Computed values

We ran phonons alone in r²SCAN, at 300 K on Be2 Ca1 Si2 Th1 (#164) and found that its mean free path of electrons at 300 K in r2SCAN is 13.6 nm.